DFT results

benitoite (BaTiSi$_{3}$O$_{9}$), neutral Li$_{\mathrm{i}}$, 28-site supercell
functional: DFT-r2SCAN
total magnetic moment per cell: 1 Bohr magnetons
maximum local spin moment: 0.823 Bohr magnetons

Zr4Co4BiSb3 [P-43m], neutral Zr vacancy (site 1 of 2), 24-atom cell
functional: DFT-PBE
remark: doubtful: the moment doesn't fit the electron count, so bands are partly filled on this k-mesh
total magnetic moment per cell: 2.368 Bohr magnetons
maximum local spin moment: 0.624 Bohr magnetons

Y3Sc2GaN6 [P3m1], neutral Y vacancy (site 3 of 3), 36-atom cell
functional: DFT-PBE
remark: doubtful: the moment doesn't fit the electron count, so bands are partly filled on this k-mesh
total magnetic moment per cell: 1.721 Bohr magnetons
maximum local spin moment: 0.195 Bohr magnetons

MnZnSe$_{2}$ [R3m], neutral V$_{\mathrm{Se}}$ (next to 3 Mn and 1 Zn), 28-site supercell
functional: DFT-PBEsol
remark: not the ground state
total magnetic moment per cell: 35 Bohr magnetons
maximum local spin moment: 4.219 Bohr magnetons

In$_{3}$P$_{2}$As [Pmm2], neutral In$_{\mathrm{As}}$, 24-site supercell
functional: DFT-r2SCAN
remark: doubtful: the moment doesn't fit the electron count, so bands are partly filled on this k-mesh
total magnetic moment per cell: 0.783 Bohr magnetons
maximum local spin moment: 0.122 Bohr magnetons

Hf3TiO8 [I-42m], neutral Hf vacancy (8-fold site), 24-atom cell
functional: DFT-r2SCAN
total magnetic moment per cell: 4 Bohr magnetons
maximum local spin moment: 0.402 Bohr magnetons

CdZn5O6 [P3m1], Fe substituting for Zn (site 2 of 5), 1 in 15
functional: DFT-PBE
remark: doubtful: the moment doesn't fit the electron count, so bands are partly filled on this k-mesh
total magnetic moment per cell: 4.407 Bohr magnetons
maximum local spin moment: 3.673 Bohr magnetons

GaAlP$_{2}$ [P3m1], neutral V$_{\mathrm{P}}$ (site 6 of 6), 36-site supercell
functional: rSCAN
remark: doubtful
total magnetic moment per cell: 0.500 Bohr magnetons
maximum local spin moment: 0.054 Bohr magnetons

N-phase NaNbO$_{3}$, N$_{\mathrm{O}}$, 16.7% N-doped
functional: optB86b-vdW
total magnetic moment per cell: 1 Bohr magnetons
maximum local spin moment: 0.495 Bohr magnetons

orthorhombic MgSiN$_{2}$ [Pna2$_{1}$], neutral V$_{\mathrm{Si}}$, 32-site supercell
functional: DFT-PBEsol
total magnetic moment per cell: 4 Bohr magnetons
maximum local spin moment: 0.533 Bohr magnetons

CdCl$_{2}$ [R$\bar{3}$m], neutral V$_{\mathrm{Cl}}$, 48-site supercell
functional: PBE+D3(BJ)
total magnetic moment per cell: 1 Bohr magnetons
maximum local spin moment: 0.063 Bohr magnetons

GeSi$_{5}$N$_{8}$ [Pm], Al$_{\mathrm{Si}}$ (site 1 of 5), 20% Al-doped
functional: DFT-PBEsol
remark: doubtful
total magnetic moment per cell: 0.305 Bohr magnetons
maximum local spin moment: 0.148 Bohr magnetons

Ge$_{2}$Si$_{5}$ [Cm], neutral V$_{\mathrm{Ge}}$ (site 3 of 4), 42-site supercell
functional: DFT-r2SCAN
remark: doubtful
total magnetic moment per cell: 0.250 Bohr magnetons
maximum local spin moment: 0.033 Bohr magnetons

VSn$_{4}$S$_{5}$Se$_{5}$ [Cm], Cl$_{\mathrm{S}}$ (site 5 of 5), 20% Cl-doped
functional: PBE+D3(BJ)
remark: doubtful: the moment doesn't fit the electron count, so bands are partly filled on this k-mesh
total magnetic moment per cell: 1.891 Bohr magnetons
maximum local spin moment: 1.617 Bohr magnetons

rutile TiO2 [P42/mnm], neutral H interstitial, 24-atom cell
functional: DFT-PBEsol
remark: doubtful
total magnetic moment per cell: 0.348 Bohr magnetons
maximum local spin moment: 0.054 Bohr magnetons

BiBr$_{3}$ [C2/m], Sn$_{\mathrm{Bi}}$, substitution level 1/8
functional: r2SCAN+D3(BJ)
total magnetic moment per cell: 0.999 Bohr magnetons
maximum local spin moment: 0.279 Bohr magnetons